First-principles data

| formula | space group | system | theory | remark | result | experimental value |
|---|---|---|---|---|---|---|
| Bi$_3$Ga$_3$Au$_4$ | P3m1, No. 156 | biaxially strained by -0.5% in the (0001) plane | HSE06 | - | calculated bandgap energy 0.00 eV | - |
| Zn$_3$MgSTe$_3$ | Amm2, No. 38 | - | PET-OMat-S (machine-learned potential) | without LO-TO splitting | maximum zone-center phonon frequency (no LO-TO splitting) 293 cm-1 | - |
| magnesium aluminate spinel | Fd$\bar{3}$m, No. 227 | +1.5% [111] uniaxial strain, lateral dimensions fixed | HSE06+BSE | - | reflectance at 589 nm 7.890 %; index of refraction n for 589 nm light 1.781 | unstrained MgAl2O4 (Fd-3m): refractive index 1.72 (mean index) |
| Ca2SeF2 | P-3m1 | - | PBEsol | - | elastic modulus C$_{33}$ 127.4 GPa; elastic modulus C$_{44}$ 45.33 GPa; ν$_{VRH}$ 0.261; longitudinal wave speed c$_L$ in a polycrystal 5.622 km/s; v$_t$ (polycrystal) 3.197 km/s; elastic-constant Debye temperature T$_D$ 403.2 K | - |